Computed values

Calculations on URe2 (P63/mmc) (+1% uniaxial strain along [0001]) with r2SCAN yield a mean lateral strain ε_lat of -0.381 %.